Formula  Symmetry  Case  Method  Remark  Substitution energy [eV]
cubic CaPd3O4  Pm-3n, No. 223  H-for-O substitution, substitution level 1/16  MS2  doubtful: it includes the strain energy of another functional's geometry  2.99
GeSi5C5Sn  R3  In substituting for Si (site 2 of 3), 1 in 10  DFT (PBE)  -  3.30
rock-salt tin monophosphide  Fm-3m, No. 225  Al-for-Sn substitution, substitution level 1/16  AM05  doubtful: it includes the strain energy of another functional's geometry  -0.36
rock-salt zirconium monocarbide  Fm-3m, No. 225  O-for-C substitution, substitution level 1/16  MACE-MPA-0 (machine-learned potential)  -  -4.04
monoclinic ordered Ga0.6Al0.4P0.6As0.4  Cm, No. 8  Sn-for-Al substitution (next to 1 As and 3 P), substitution level 1/6  PET-OMat-S (machine-learned potential)  -  1.43
hexagonal molybdenum ditelluride  -  Bi-for-Mo substitution, substitution level 1/8  rev-vdW-DF2  doubtful: it includes the strain energy of another functional's geometry  2.94
trigonal ordered Sn0.5Ge0.5S0.5Se1.5  P3m1, No. 156  Bi-for-Sn substitution, -1.6% biaxial strain in the (0001) plane, 1/4 doping  SevenNet-l3i5+D3(BJ) (machine-learned potential)  -  0.89
tetragonal ZnAlGaSe4  I-4, No. 82  In-for-Ga substitution, substitution level 1/5  DFT (PBEsol)  -  0.22
CsCl-type NiGa  -  Pb-for-Ga substitution, substitution level 1/16  vdW-DF-cx  doubtful: it includes the strain energy of another functional's geometry  2.55
Na2CaOF2  P4/mmm  Ag substituting for Na, 1 in 8  PW91  -  2.22
In3NAsSb  P3m1  Se substituting for As, 1 in 4  DFT (r2SCAN)  doubtful: it includes the strain energy of another functional's geometry  -0.36
monoclinic Pb2Ti2P3F3  P2/m, No. 10  C-for-P substitution (site 1 of 2), substitution level 1/9  DFT (PBEsol)  -  2.17
monoclinic Mg4Zn3O7  C2/m, No. 12  Cl-for-O substitution (site 4 of 4), substitution level 1/21  DFT (PBE)  -  4.64
rhombohedral PbSnSe2Te  R3m, No. 160  I-for-Te substitution, substitution level 1/7  optB88-vdW  doubtful: it includes the strain energy of another functional's geometry  -1.15
triclinic In6P5Sb  P1, No. 1  Sn-for-P substitution (site 4 of 5), substitution level 1/15  revPBE  doubtful: it includes the strain energy of another functional's geometry  1.50
CdGa4As4Se  Cm  Ge substituting for Ga (site 2 of 4), 1 in 12  BLYP  doubtful: it includes the strain energy of another functional's geometry  0.84